First-principles data

[rev-vdW-DF2//r2SCAN+rVV10] α-cristobalite SiO2(101) with 4.9 Cl per nm², etch step (*O)3SiCl + HF(g) + H2O(g) → (*O)2SiClF + *OH + H2O(g) (HF breaking the Si-O back bond, with H2O as the proton's relay), 1.63 nm² cell (remark: r2SCAN+rVV10 missed its lab check on barriers; a better way to the gas may need less): overall barrier (largest rise from any state to a later one, desorption included) = 1.36 eV